First-principles data

α-cristobalite SiO2(101) with 4.9 single silanols per nm², band of the bend of OH bonded to Si (mixed with the motion of the slab's own bonds; Si-O stretch of OH bonded to Si; the lower in wavenumber of 2 such; 2 modes per cell) at the reacting site after the step O-HfCl3* + HCOOH → O-HfCl2(O2CH)* + HCl (earlier: HfCl4 binds at O-H and loses Cl as HCl), 1.6 nm² cell; DFT-PBEsol (remark: not checked against measurements; another conformer than in r2SCAN+rVV10; the product may have lower forms; less sure, as it couples to atoms that were held; rough, from few k-points); infrared intensity (per cell, summed over both in-plane directions) 340 km/mol